{"compound": "GaCu₅", "space_group": "Cmmm", "method": "MACE-MPA-0 (machine-learned potential)", "formation energy [eV per atom]": -0.07}
{"compound": "SnSi3", "space_group": "Cm", "method": "optB88-vdW", "remark": "doubtful: it includes the strain energy of another functional's geometry", "formation energy [eV per atom]": 0.11}